PBEsol gives a neutral missing Ge atom (v(Ge)) (4-fold site) in rhombohedral Ge5SiN8 in No. 166 (28-atom cell, from the pure elements) a formation energy E_f of 8.3 eV.